First-principles data

DFT-r2SCAN gives antipolar orthorhombic (Pbca) ZrO₂ doped with 18.8 cat.% Tb, charge-compensated by oxygen vacancies on 4.69% of the O sites (zero pressure, one Zr₂₆Tb₆O₆₁ SQS) (remark: not checked against measurements; the polar phase is strongly distorted; a more distorted form of the stress-free polar phase is lower; the antipolar phase is strongly distorted; a more distorted form of the stress-free antipolar phase is lower) an E − E_Pca2_1 of -11.2 meV per formula unit.
DFT-r2SCAN predicts that O interstitial in amorphous In-Ga-Zn-O (In:Ga:Zn = 4:1:1) (site hosting a peroxo group at defect charge 0, one O neighboring Zn at 2.01 Å and In at 2.21 and 2.65 Å, its partner In at 2.20 and 2.26 Å, Fermi level at the bottom of the conduction band, with respect to 1/2 O₂) (remark: a learned potential made the glass; not checked against measurements, and a related check on crystals missed; one site in one model) has a formation energy at charge -2 of -0.49 eV.
TASK on r²SCAN geometries predicts that AlSb (F-43m) with Mg on 1.56% of the Al sites (2.7×10²⁰ cm⁻³) (periodic array of neutral dopants, at the undoped r2SCAN+rVV10 lattice, no spin-orbit coupling) (remark: not checked against measurements) has a change in VBM energy due to doping, with the host atom cores as reference of 0.047 eV, a VBM spectral weight of 95 %, a magnesium character of the valence band edge of 0.3 %, an EC(doped) − EC(undoped) with the host cores aligned of 0.023 eV, a conduction-band-edge spectral weight after doping of 99 % and a Mg contribution to the conduction band minimum of 0.1 %.
r²SCAN with semicore states gives the 102 O atoms in In-Ga-Zn oxide (amorphous, 1:4:1 metal atomic ratio) (pristine, quenched model 3) (remark: such values missed their lab check; a learned potential made the glass) a mean absolute ¹⁷O quadrupolar coupling constant C_Q over all sites of 4.69 MHz, a mean absolute ¹⁷O C_Q of the 83 OM3 sites (M = metal) of 5.05 MHz and a mean absolute ¹⁷O C_Q of the 19 OM4 sites (M = metal) of 3.09 MHz.
r²SCAN+rVV10//rev-vdW-DF2 gives HCOOH adsorbed on Mo(110) precovered with 1.1 PhMe per nm² (1.75 nm² of surface per periodic cell) (remark: the same calculation in rev-vdW-DF2 missed its lab check on clean surfaces) an adsorbate binding energy (negative = attractive) of -1.93 eV.
HSE06 ΔSCF on r²SCAN geometries gives a complex of a Hf dopant on an Al site and an O dopant on a N site (Hf_Al–O_N) in aluminum nitride (charge 0, atom: Hf with 4 N at 2.03 to 2.93 Å and 1 O at 2.11 Å, part of the defect) (remark: such values missed their lab check, which had only other elements; the frozen core may make Hf's shifts 10 to 20% too large) a Hf 4f core-level shift with respect to Hf_Al in the +1 charge state of -1.34 eV.
LC-ωPBE-D3(BJ)/SMD//B3LYP-D4 gives the aqueous cleavage of the Sn-O bond of Sn(OH)3-OGa(OH)2(H2O) (a cluster model of an oxide of In, Ga, Zn or Sn, such as IGZO or ITO) by oxalic acid (3 extra explicit H2O, [etchant] = 1 M, incoming ligand coordinates to the metal first) (remark: this method missed its lab check; rough, as its top isn't a saddle; the metal has fewer neighbors than in many solids, so may react far more easily than its film; the metal may hold too few waters; ωB97M-V's barriers on metals are below measured ones; forms with a further bridge, which can be much lower, were left out) an effective activation Gibbs energy at 25 °C (maximum rise above the lowest preceding minimum, reactants included) of 55.3 kJ/mol and a per-bond log10 TST rate (rate in s⁻¹) for 1 M etchant at T = 25 °C of 3.1.
LAK ΔSCF on r²SCAN geometries predicts that a Ga atom (with a share of the trapped electrons; neighbours O at 1.88, 1.89 and 1.95 Å; nearest metal Zn at 2.46 Å; 1.91 Å from the defect) at an O vacancy (charge 0; the missing O was bonded to 1 Ga and 3 Zn; nearest metals Zn at 1.2 Å, Ga at 1.9 Å, Zn at 2.3 Å, Zn at 2.6 Å and Zn at 3.6 Å) in In-Ga-Zn oxide (amorphous, 2:1:2 metal atomic ratio) (remark: not checked against measurements; a learned potential made the glass) has a XPS chemical shift ΔEb of the Ga 2p level relative to its mean in the defect-free film of -0.78 eV.
DD-r²SCAN predicts that a complex of a Ba dopant on a Hf site and an interstitial Cu atom (Ba_Hf–Cuᵢ) in baddeleyite-type hafnium oxide (global-minimum configuration found for each charge state) (remark: not checked against measurements) has a min eig(Pij), elastic dipole tensor, q = -3, EF − E_VBM = 0 (positive for expansion) of 29.2 eV, an intermediate principal value of the force dipole tensor (elastic dipole, positive for dilation of the crystal) in the -3 charge state, EF at the valence band top of 38.5 eV and a largest principal elastic dipole component, q = -3, Fermi level referenced to and set at the VBM (positive sign for lattice dilation) of 59.2 eV.
DFT-PBEsol gives the silicon vacancy defect at the (112̄0)-oriented surface of Fe₂P-type Pd₂Si terminated by palladium atoms (unreconstructed, termination with the lowest surface energy) (remark: the same calculation in r2SCAN missed its lab check on pure metals' adatoms; its lowest form is Pd vacancy plus Pd on Si's site; a lower path may exist; this ideal face wouldn't be stable in equilibrium; the crystal distorts easily, so it may depend on the cell) an energy of the saddle point for diffusion perpendicular to [001] with respect to the unreconstructed defect of 1.12 eV.
finite-field PBEsol gives those unreacted N-H bonds that were held in place (19 per cell) around the step N-H* + Hf(MeCp)2Me(OMe) → N-Hf(MeCp)2(OMe)* + CH4 on (0001)-oriented β-Si₃N₄ with 6.0 NH₂ and 6.0 NH surface species per nm² (cell covering 1.5 square nanometres) (remark: not checked against measurements; each bond is taken as a local mode) a combined infrared band strength of their stretches prior to the step, for polarisation normal to the surface of 220 km/mol.
PBEsol on rescaled r²SCAN geometries gives boron trapped by the phosphorus vacancy in molybdenum phosphide in No. 187 (6-fold Mo-coordinated B, relative to the defect-free host, chemical potentials of α-rhombohedral B and pure P) (remark: not checked against measurements) a solution energy without ZPE correction of 1.21 eV.